{"compound": "Si3C", "space_group": "R3", "system": "B substituting for C (site 3 of 3), 1 in 12", "method": "HSE06", "calculated maximum bandgap in the neighbourhood of the Fermi energy [eV]": 0.918, "calculated HOMO-LUMO gap [eV]": 0.000}
{"compound": "ordered Ga0.625Al0.375N", "space_group": "Pm", "system": "In at the Ga position (site 2 of 5), doped with 10% indium", "method": "HSE06", "calculated maximum bandgap in the neighbourhood of the Fermi energy [eV]": 3.536, "calculated HOMO-LUMO gap [eV]": 3.536}